Computed values

tetragonal BiOI [P4/nmm] by r2SCAN+rVV10 → Pugh's ratio B/G 1.63, longitudinal wave speed c_L 2.89 km s⁻¹, shear-wave speed c_s 1.68 km s⁻¹, average speed of sound 1.86 km s⁻¹, Debye temperature θ_D 191 K, minimal lattice thermal conductivity (k_min) 0.41 W/mK; vs measured: Debye temperature = 146 K (matlockite (PbFCl type), single crystal)
GaNiDy3Se7 [P63] by r2SCAN shifted to the HSE06 gap (remark: 4f levels left out) → calculated E_onset − E_g 0.11 eV, optical absorption edge at 10 μm⁻¹ (direct transitions only) 2.42 eV, direct optical absorption coefficient α at λ = 589 nm 0.00 per μm, ideal PCE at 0.5 μm absorber thickness (direct transitions only) 15.3 %
Al2Ga3Zn [P-1] by r²SCAN → occupation n_3p per Al atom 2.0, Al 3p-band center vs. E_F (occupied states) -4.59 eV
Ag2TiIn [Fm-3m] by r²SCAN → modulus of rigidity (G) 24.2 GPa, modulus of elasticity in tension 67.3 GPa, Poisson's ratio 0.39, D_calc 8.68 g/cm^3, bulk modulus −V(∂P/∂V) 103 GPa, A_U 36
ordered Hf0.5Ti1.5SnC [P3m1] by r²SCAN → occupation n_5d per Hf atom 3.1, occupation n_3d per Ti atom 2.8, Ti 3d-band center vs. E_F (occupied states) -2.58 eV, occupation n_5s per Sn atom 1.4, Sn 5s-band center vs. E_F (occupied states) -7.82 eV, occupation n_5p per Sn atom 2.8
Ag2RhY3 [Cmmm] by r²SCAN → Y 4d projected DOS at the Fermi level (states/eV per Y atom) 0.75, Rh 4d projected DOS at the Fermi level (states/eV per Rh atom) 0.37, Ag 4d projected DOS at the Fermi level (states/eV per Ag atom) 0.068
GaZnRh [Pmmm] by r²SCAN → ε_2 at 3 eV excluding the intraband (Drude) term 4.9, ε_2 at 5 eV excluding the intraband (Drude) term 9.5
ZrMnSi [P4/nmm] by r²SCAN → formation enthalpy -0.72 eV per atom
Sn4Ga3AuSr2 [P-4m2] by r²SCAN → CIELAB lightness L* 83, a* -1, b* value 2, CIE 1976 a,b chroma 2
Ag5TeSe2 [I4/mmm] by r2SCAN+rVV10 → unscreened Drude plasma energy 2.95 eV, minimum principal-axis bare plasma energy ħω_p,min 2.77 eV, position of the lowest plasmon resonance 11.17 eV, solar absorptivity of the opaque material 61 %, luminous transmittance of a 10 nm thick film 46 %, width of the hyperbolic region 0.00 eV
Ca2Sr3Ba6 [C2/m] by r²SCAN → D_calc 2.92 g/cm^3
FeNi2AsO6 [R3] by r2SCAN+U → volume 9.7 Å3/atom
RhCo5 [Amm2] by r²SCAN → volume magnetization μ_0M 1.70 T, spin polarisation at the Fermi level -63 %
C16H13BN2 [P21] by r2SCAN+rVV10 shifted to the HSE06 gap → long-wavelength refractive index 1.93, optical dielectric constant 3.72, index of refraction at 589 nm 2.04, birefringence Δn at long wavelengths 0.364, optical birefringence at 589 nm 0.445, ν_d 9.8
RhNi4Y2As3 [P-4m2] by r²SCAN → volume 15.6 Å3/atom
C10H8N2O [P-1] by r2SCAN+rVV10 → Pugh's ratio B/G 2.58, longitudinal wave speed c_L 3.52 km s⁻¹, shear-wave speed c_s 1.78 km s⁻¹, average speed of sound 2.00 km s⁻¹, Debye temperature θ_D 277 K, minimal lattice thermal conductivity (k_min) 0.86 W/mK
AuPdBa2 [P4/mmm] by r²SCAN → ε_2 at 3 eV excluding the intraband (Drude) term 8.1, ε_2 at 5 eV excluding the intraband (Drude) term 6.5
La2CuO4 [Cmce] by r²SCAN → ΔE_hull 25 meV/atom, E_coh 6.15 eV per atom, D_calc 7.05 g/cm^3; vs measured: density = 7.03 g/cm³ (single crystal, annealed in N2)
AlCuS2 [P-4m2] by r²SCAN → Pugh's ratio B/G 2.38, longitudinal wave speed c_L 6.32 km s⁻¹, shear-wave speed c_s 3.28 km s⁻¹, average speed of sound 3.67 km s⁻¹, Debye temperature θ_D 414 K, minimal lattice thermal conductivity (k_min) 1.0 W/mK
GdNaTe4 [P4/nbm] by r2SCAN+rVV10 → electron eff. mass (ab plane) 0.51 m₀, m_e* along c 15 m₀
Sn2GaV5 [I4/mcm] by r²SCAN → formation enthalpy -0.16 eV per atom
Sc3Ag4Si4 [Immm] by r²SCAN → optical reflectivity R at 450 nm 49 %, optical reflectivity R at 550 nm 52 %, optical reflectivity R at 633 nm 52 %, optical reflectivity R at 650 nm 51 %
MnHfSi [P-62m] by r²SCAN → resistivity–mean free path product along the worst axis 59.4 ×10⁻¹⁶ Ω m², charge-current spin polarization P_j 20 %
Fe6AlGe [P-6m2] by r²SCAN → shortest Fe–Fe bond length 2.48 Å, shortest Fe–Al bond length 2.58 Å, shortest Fe–Ge bond length 2.58 Å